Calculated properties

isolated Li⁰–Zr⁰ atom pair, lowest electronic state found, relative to the separate atoms by scalar-relativistic r2SCAN (remark: not checked against measurements; r2SCAN's free Zr atom has a configuration that isn't the lowest in CCSD(T)) => V(r = 1.2 Å) 13.25 eV, V(r = 1.3 Å) 8.853 eV, V(r = 1.4 Å) 6.045 eV, V(r = 1.5 Å) 4.250 eV, V(r = 1.6 Å) 3.045 eV, V(r = 1.8 Å) 1.326 eV
an isolated pair of neutral Ar and Zr atoms, lowest electronic state found, relative to the separate atoms by scalar-relativistic CCSD(T) (remark: not checked against measurements) => V(r = 1.4 Å) 29.71 eV, V(r = 1.5 Å) 20.79 eV, V(r = 1.6 Å) 14.62 eV, V(r = 1.8 Å) 6.988 eV, V(r = 2 Å) 3.275 eV, V(r = 2.2 Å) 1.585 eV
isolated Ne⁰–Mg⁰ atom pair, lowest electronic state found, relative to the separate atoms by scalar-relativistic LDA (remark: not checked against measurements) => V(r = 0.1 Å) 9072.2 eV, V(r = 0.125 Å) 6369.2 eV, V(r = 0.15 Å) 4709.7 eV, V(r = 0.2 Å) 2842.9 eV, V(r = 0.25 Å) 1833.3 eV, V(r = 0.3 Å) 1220.2 eV
isolated P⁰–Ag⁰ atom pair, lowest electronic state found, relative to the separate atoms by scalar-relativistic r2SCAN (remark: not checked against measurements) => V(r = 2 Å) -1.234 eV, V(r = 2.2 Å) -1.823 eV
isolated Si⁰–La⁰ atom pair, lowest electronic state found, relative to the separate atoms by scalar-relativistic MP2 (remark: not checked against measurements) => V(r = 1.2 Å) 71.72 eV, V(r = 1.3 Å) 48.13 eV, V(r = 1.4 Å) 31.69 eV, V(r = 2 Å) -0.458 eV, V(r = 2.2 Å) -2.210 eV
an isolated pair of neutral Sn and Tl atoms, lowest electronic state found, relative to the separate atoms by scalar-relativistic Hartree-Fock (remark: not checked against measurements) => V(r = 0.9 Å) 551.3 eV, V(r = 1 Å) 354.6 eV, V(r = 1.1 Å) 229.9 eV
isolated Ga⁰–W⁰ atom pair, lowest electronic state found, relative to the separate atoms by scalar-relativistic LDA (remark: not checked against measurements) => V(r = 0.35 Å) 7977.5 eV, V(r = 0.4 Å) 5389.4 eV, V(r = 0.45 Å) 3774.6 eV, V(r = 0.5 Å) 2711.3 eV, V(r = 0.6 Å) 1437.2 eV, V(r = 0.7 Å) 781.6 eV
isolated Zr⁰–Ag⁰ atom pair, lowest electronic state found, relative to the separate atoms by scalar-relativistic LDA (remark: not checked against measurements) => V(r = 2.2 Å) -1.649 eV, V(r = 2.4 Å) -2.304 eV
an isolated pair of neutral Si and Ir atoms, lowest electronic state found, relative to the separate atoms by scalar-relativistic MP2 (remark: not checked against measurements; lacks spin-orbit coupling, which matters here) => V(r = 1.5 Å) 5.532 eV, V(r = 1.6 Å) 0.703 eV, V(r = 1.8 Å) -3.936 eV, V(r = 2 Å) -5.562 eV
isolated Mg⁰–Zr⁰ atom pair, lowest electronic state found, relative to the separate atoms by scalar-relativistic Hartree-Fock (remark: not checked against measurements) => V(r = 0.5 Å) 993.4 eV, V(r = 0.6 Å) 554.6 eV, V(r = 0.7 Å) 329.4 eV, V(r = 0.8 Å) 211.2 eV, V(r = 0.9 Å) 144.0 eV, V(r = 1 Å) 100.5 eV
isolated Li⁰–Pt⁰ atom pair, lowest electronic state found, relative to the separate atoms by scalar-relativistic CCSD(T) (remark: not checked against measurements) => V(r = 0.4 Å) 727.2 eV, V(r = 0.45 Å) 519.4 eV, V(r = 0.5 Å) 378.1 eV, V(r = 0.6 Å) 210.8 eV
an isolated pair of neutral F and Xe atoms, lowest electronic state found, relative to the separate atoms by scalar-relativistic PBE0 (remark: not checked against measurements) => V(r = 0.5 Å) 949.9 eV, V(r = 0.6 Å) 545.5 eV, V(r = 0.7 Å) 335.1 eV, V(r = 0.8 Å) 211.3 eV, V(r = 0.9 Å) 130.8 eV, V(r = 1 Å) 79.68 eV
an isolated pair of neutral C and Sr atoms, lowest electronic state found, relative to the separate atoms by scalar-relativistic ωB97M-V (remark: not checked against measurements) => V(r = 0.4 Å) 954.6 eV, V(r = 0.45 Å) 692.0 eV, V(r = 0.5 Å) 514.6 eV, V(r = 0.6 Å) 302.6 eV, V(r = 0.7 Å) 185.5 eV, V(r = 0.8 Å) 113.4 eV
isolated K⁰–V⁰ atom pair, lowest electronic state found, relative to the separate atoms by scalar-relativistic LDA (remark: not checked against measurements) => V(r = 0.2 Å) 8385.8 eV, V(r = 0.25 Å) 5309.5 eV, V(r = 0.3 Å) 3483.8 eV, V(r = 0.35 Å) 2373.7 eV, V(r = 0.4 Å) 1659.9 eV, V(r = 0.45 Å) 1194.3 eV
isolated Al⁰–Sb⁰ atom pair, lowest electronic state found, relative to the separate atoms by scalar-relativistic Hartree-Fock (remark: not checked against measurements) => V(r = 2 Å) 2.069 eV, V(r = 2.2 Å) 0.364 eV, V(r = 2.4 Å) -0.265 eV
isolated Sc⁰–Tc⁰ atom pair, lowest electronic state found, relative to the separate atoms by scalar-relativistic CCSD(T) (remark: not checked against measurements) => V(r = 1.5 Å) 4.963 eV, V(r = 1.6 Å) 1.624 eV, V(r = 2 Å) -1.971 eV